crystal & space group & case & theory & result \\
\hline
D0a NbNi$_{3}$ & - & (001) plane strained biaxially by -2% & DFT-PBE & maximum first-shell bond length around niobium 2.667 Å; strain along the (001) plane normal 1.885 % \\
Ag5Ge2 & R-3m & +0.5% biaxial strain in the (10-10) plane & RPBE & electronic density of states near the Fermi level (within about 0.2 eV) 0.314 states/eV per atom \\
rhombohedral AgNiAsCl & R3m & (0001)-plane biaxial strain: +1.6%, cell clamped out of plane & DFT-PBE & average nearest-neighbour interatomic distance 2.480 Å; shortest Cl–neighbor distance in the first coordination shell 2.493 Å; maximum first-shell bond length around chlorine 2.633 Å \\
rhombohedral Mo$_{4}$S$_{3}$ & R-3m & - & PBE+D3(BJ) & V/N 15.2 Å^3/atom \\